{"compound": "lanthanum lutetium oxide La3LuO6", "space_group": "Cm, No. 8", "method": "PBEsol+D3(BJ)", "electron effective mass [electron masses]": 1.45}